Calculated properties

At the HSE06 on r²SCAN geometries level, Ta_Si at the C core of the 30° Shockley partial dislocation in SiC (space group F-43m) (Burgers vector 1/6⟨112⟩, line along ⟨110⟩, glide plane (111), core structure: glide set, with its core atoms paired along the line, one defect per 12.3 Å of line) (remark: not checked against measurements) shows a most stable charge state at the dislocation core with the Fermi level at mid-gap of 1 e, a ground-state charge of the defect in bulk material away from the dislocation, EF at the middle of the band gap of 1 e, a charge transition level ε(+1/0) at the dislocation core, relative to the bulk VBM of 1.76 eV and a charge transition level ε(0/-1) at the dislocation core, relative to the bulk VBM of 1.76 eV.